{"formula": "Zr4PtCu", "case": "(100) film, about 10 Å thick, with Hf for the outermost Zr", "xc": "MS-B86bl", "vacuum work function [eV]": 3.32}
{"formula": "orthorhombic BNiTa", "sg": "Cmcm", "case": "(001) surface, d_slab = 4.6 Å", "xc": "WC", "remark": "doubtful", "vacuum work function [eV]": 4.62}